DFT results

When CoFeGd₂Si₂ (P4̄m2) is calculated with r²SCAN, the Vzz at the Co nucleus is -2.90 ×10²¹ V/m², the EFG asymmetry parameter η at the Co site is 0.00, the Co quadrupolar coupling magnitude is 29.4 MHz, the Co NQR frequency ν_NQR (highest line) is 6.31 MHz, the Vzz at the Si nucleus is -0.82 ×10²¹ V/m² and the EFG asymmetry parameter η at the Si site is 0.88.

We ran r²SCAN on NiCoTi₄As₂ (Pm) and found that its Vzz at the Co nucleus is -3.29 ×10²¹ V/m², its EFG asymmetry parameter η at the Co site is 0.11, its Co quadrupolar coupling magnitude is 33.5 MHz, its Co NQR frequency ν_NQR (highest line) is 7.16 MHz, its Vzz at the Ni nucleus is -2.55 ×10²¹ V/m² and its EFG asymmetry parameter η at the Ni site is 0.57.

When BiMnNa (P4/nmm) is calculated with r2SCAN+rVV10, the Vzz at the Na nucleus is -0.048 ×10²¹ V/m², the EFG asymmetry parameter η at the Na site is 0.00, the Na quadrupolar coupling magnitude is 0.120 MHz, the Na NQR frequency ν_NQR (highest line) is 0.060 MHz, the Vzz at the Mn nucleus is 0.68 ×10²¹ V/m² and the EFG asymmetry parameter η at the Mn site is 0.00.

We ran r²SCAN on Li4PbO4 (Cmcm) and found that its Vzz at the Pb nucleus is 21.7 ×10²¹ V/m² and its EFG asymmetry parameter η at the Pb site is 0.07.

When ZrPa₈S₁₇ (C2/m) is calculated with r²SCAN, the Vzz at the Zr nucleus is -5.76 ×10²¹ V/m², the EFG asymmetry parameter η at the Zr site is 0.44, the Zr quadrupolar coupling magnitude is 24.5 MHz and the Zr NQR frequency ν_NQR (highest line) is 7.10 MHz.

When Cd₂TmSbO₆ (R3) is calculated with r²SCAN, the Vzz at the Sb nucleus is 0.23 ×10²¹ V/m², the EFG asymmetry parameter η at the Sb site is 0.00, the Sb quadrupolar coupling magnitude is 2.96 MHz and the Sb NQR frequency ν_NQR (highest line) is 0.889 MHz.

We ran r2SCAN+rVV10 on SnPbTlBr₅ (C2/c) and found that its Vzz at the Tl nucleus is 9.27 ×10²¹ V/m², its EFG asymmetry parameter η at the Tl site is 0.23, its Vzz at the Pb nucleus is 12.6 ×10²¹ V/m², its EFG asymmetry parameter η at the Pb site is 0.60, its Vzz at the Sn nucleus is -7.42 ×10²¹ V/m² and its EFG asymmetry parameter η at the Sn site is 0.44.

When ZnCuMg (Imma) is calculated with r²SCAN, the Vzz at the Mg nucleus is 0.18 ×10²¹ V/m², the EFG asymmetry parameter η at the Mg site is 0.30, the Mg quadrupolar coupling magnitude is 0.872 MHz, the Mg NQR frequency ν_NQR (highest line) is 0.257 MHz, the Vzz at the Cu nucleus is -3.28 ×10²¹ V/m² and the EFG asymmetry parameter η at the Cu site is 0.16.

We ran r2SCAN+rVV10 on Sr₄SbTe₂Br (I4/mmm) and found that its Vzz at the Br nucleus is 0.48 ×10²¹ V/m², its EFG asymmetry parameter η at the Br site is 0.00, its Br quadrupolar coupling magnitude is 3.59 MHz and its Br NQR frequency ν_NQR (highest line) is 1.79 MHz.

We ran r2SCAN+rVV10 on ReTlKBr₆ (P3̄1c) and found that its Vzz at the K nucleus is 1.12 ×10²¹ V/m², its EFG asymmetry parameter η at the K site is 0.00, its K quadrupolar coupling magnitude is 1.63 MHz, its K NQR frequency ν_NQR (highest line) is 0.813 MHz, its Vzz at the Tl nucleus is 4.15 ×10²¹ V/m² and its EFG asymmetry parameter η at the Tl site is 0.00.

When PdPbO₂ (Imma) is calculated with r²SCAN, the Vzz at the Pb nucleus is -24.3 ×10²¹ V/m², the EFG asymmetry parameter η at the Pb site is 0.65, the Vzz at the O nucleus is 6.20 ×10²¹ V/m², the EFG asymmetry parameter η at the O site is 0.87, the O quadrupolar coupling magnitude is 3.84 MHz and the O NQR frequency ν_NQR (highest line) is 1.04 MHz.

When PdSe₂ (Pnnm) is calculated with r²SCAN, the Vzz at the Se nucleus is 31.9 ×10²¹ V/m² and the EFG asymmetry parameter η at the Se site is 0.27.

When Ag₃P₂O₇ (Imma) is calculated with r²SCAN, the Vzz at the P nucleus is 5.39 ×10²¹ V/m² and the EFG asymmetry parameter η at the P site is 0.32.

We ran r2SCAN+rVV10 on PaFr₂At₆ (Fm3̄m) and found that its Vzz at the Fr nucleus is 0.00 ×10²¹ V/m², its Vzz at the At nucleus is 17.2 ×10²¹ V/m² and its EFG asymmetry parameter η at the At site is 0.00.

When C₁₈H₁₁BrCl₂N₂O (P1̄) is calculated with r2SCAN+rVV10, the Vzz at the O nucleus is 14.6 ×10²¹ V/m², the EFG asymmetry parameter η at the O site is 0.38, the O quadrupolar coupling magnitude is 9.06 MHz, the O NQR frequency ν_NQR (highest line) is 2.65 MHz, the Vzz at the Br nucleus is 71.2 ×10²¹ V/m² and the EFG asymmetry parameter η at the Br site is 0.06.

When SrNbF6 (R-3m) is calculated with r²SCAN, the Vzz at the Sr nucleus is 0.58 ×10²¹ V/m², the EFG asymmetry parameter η at the Sr site is 0.00, the Sr quadrupolar coupling magnitude is 4.28 MHz, the Sr NQR frequency ν_NQR (highest line) is 0.713 MHz, the Vzz at the Nb nucleus is -13.7 ×10²¹ V/m² and the EFG asymmetry parameter η at the Nb site is 0.00.